{"compound": "PbGeSe2", "space_group": "Pm, no. 6", "method": "r²SCAN+rVV10", "volume [Å³/atom]": 27.0}